{"formula": "ordered Cd₀.₆Zn₀.₄S₀.₆Te₀.₄", "sg": "I-4m2", "case": "(100)-oriented surface, 4.2 Å slab", "xc": "DFT (r2SCAN)", "calculated bandgap energy [eV]": 1.88}
{"formula": "Ga₂Mn₂Sn", "sg": "P-3m1", "case": "(0001)-oriented surface, 14.9 Å slab", "xc": "MACE-MPA-0 (machine-learned potential)", "specific surface energy [J m⁻²]": 1.18}
{"formula": "ordered W₀.₅Mo₀.₅SiC₂", "sg": "P3m1", "case": "(11-20)-oriented surface, 6.2 Å slab", "xc": "DFT (PBEsol)", "DOS within ~0.2 eV of E_F [states/eV per atom]": 0.327}
{"formula": "CdFrI₃", "sg": "C2/m", "xc": "hybrid DFT (HSE06)", "unit-cell edge length a [Å]": 14.43, "lattice constant b [Å]": 11.56, "unit-cell parameter c [Å]": 6.243, "mass density [g/cm^3]": 4.571, "average nearest-neighbor distance [Å]": 3.038, "conventional unit-cell parameter β [degrees]": 91.63}
{"formula": "CO₈Rb₃V", "sg": "Cm", "case": "neutral oxygen vacancy defect (site 4 of 6), 26-atom supercell", "xc": "hybrid DFT (HSE06)", "calculated maximum bandgap in the neighbourhood of the Fermi energy [eV]": 2.837, "calculated HOMO-LUMO gap [eV]": 2.837}
{"formula": "EuNiSi₂", "sg": "Cmcm", "case": "(001)-oriented surface, 8.0 Å slab", "xc": "DFT (r2SCAN)", "remark": "not the ground state", "DOS within ~0.2 eV of E_F [states/eV per atom]": 1.326, "spin polarisation in the vicinity of the Fermi level [%]": 63.30, "highest spin moment of any atom [μB]": 6.840}
{"formula": "InPbTe", "sg": "C2/m", "xc": "DFT-LDA", "DOS within ~0.4 eV of E_F [states/eV per atom]": 0.234}
{"formula": "BrFr₂N₂", "sg": "C2/m", "xc": "DFT (PBEsol)", "lowest optical phonon frequency at Γ (imaginary shown as negative) [cm-1]": 38.16}
{"formula": "CrCs₂I₆In", "sg": "Fm-3m", "case": "neutral cesium vacancy defect, 40-atom supercell", "xc": "DFT (r2SCAN)", "remark": "not the ground state; doubtful: the moment doesn't fit the electron count, so bands are partly filled on this k-mesh", "net spin magnetic moment per cell [μB]": 12, "highest spin moment of any atom [μB]": 3.294}
{"formula": "Ba2UNiO6", "sg": "Fm-3m", "xc": "PBEsol+U", "K_0 [GPa]": 129}
{"formula": "Cd6SSe3Te2", "sg": "Pm", "case": "Bi substituting for Te (site 1 of 2), 1 in 8", "xc": "BEEF-vdW", "remark": "doubtful", "net spin magnetic moment per cell [μB]": 0.450, "highest spin moment of any atom [μB]": 0.076}
{"formula": "ScGeSe", "sg": "P4/nmm", "case": "(100) surface, 7.3 Å film", "xc": "N12", "remark": "doubtful: it includes the strain energy of another functional's geometry", "specific surface energy [J m⁻²]": 0.92}
{"formula": "CsCl-type CsH", "case": "(110)-oriented surface, 13.1 Å slab", "xc": "DFT-LDA", "remark": "doubtful: it includes the strain energy of another functional's geometry", "specific surface energy [J m⁻²]": 0.25}
{"formula": "AgAl₅", "sg": "P-3m1", "case": "(10-10)-oriented surface, 9.9 Å slab", "xc": "EAM (force field)", "specific surface energy [J m⁻²]": 1.05}
{"formula": "Al₁₁AuMn", "sg": "Cm", "xc": "hybrid DFT (HSE06)", "DOS within ~0.4 eV of E_F [states/eV per atom]": 0.341}
{"formula": "Ni₄PdPt₂", "sg": "R3m", "xc": "DFT (r2SCAN)", "DOS within ~0.4 eV of E_F [states/eV per atom]": 0.834, "spin polarisation in the vicinity of the Fermi level [%]": -58.42, "highest spin moment of any atom [μB]": 1.085}
{"formula": "Ge₄MoNb", "sg": "C2/m", "case": "(110)-oriented surface, 9.3 Å slab", "xc": "SCAN+rVV10", "calculated bandgap energy [eV]": 0.00}
{"formula": "Mo4SSe5Te2", "sg": "P3m1", "case": "neutral Mo vacancy (site 4 of 4), 36-atom cell, from the pure elements", "xc": "r²SCAN+D3(BJ)", "energy of formation [eV]": 4.10}
{"formula": "AsRuSe", "sg": "P2₁", "case": "(001)-oriented surface, 8.5 Å slab", "xc": "PET-OMat-S (machine-learned potential)", "specific surface energy [J m⁻²]": 0.84}
{"formula": "CdPb₅Se₃Te₃", "sg": "P1", "case": "bismuth atom occupying a tellurium lattice site (next to 1 Cd and 5 Pb), 1 out of 6", "xc": "DFT (r2SCAN)", "unit-cell edge length a [Å]": 4.407, "lattice constant b [Å]": 7.705, "unit-cell parameter c [Å]": 11.77, "average distance from the dopant site to its 6 nearest neighbors [Å]": 3.176, "relative change in mean atomic volume [%]": 0.215}
{"formula": "Pt₂SnU", "sg": "P6₃/mmc", "case": "(11-20)-oriented surface, 10.3 Å slab", "xc": "DFT (PBEsol)", "magnetization M [μ_B/atom]": 0.42}
{"formula": "AuCu₅", "sg": "Cmmm", "case": "neutral gold vacancy defect, 36-atom supercell", "xc": "DFT (PBEsol)", "DOS within ~0.4 eV of E_F [states/eV per atom]": 0.308}
{"formula": "C₂I₃N₂Rb", "sg": "Pmmn", "case": "selenium atom occupying an iodine lattice site (1-fold site), 1 out of 12", "xc": "DFT (r2SCAN)", "unit-cell edge length a [Å]": 6.945, "lattice constant b [Å]": 16.07, "unit-cell parameter c [Å]": 4.457, "mean distance between the dopant and the closest atom [Å]": 1.814, "relative change in mean atomic volume [%]": -0.610}
{"formula": "C₆Cr₃NbTa₂", "sg": "P3m1", "case": "phosphorus atom occupying a carbon lattice site (site 5 of 6), 1 out of 24", "xc": "DFT (PBEsol)", "unit-cell edge length a [Å]": 3.083, "unit-cell parameter c [Å]": 14.39, "average distance from the dopant site to its 6 nearest neighbors [Å]": 2.343, "relative change in mean atomic volume [%]": 1.636}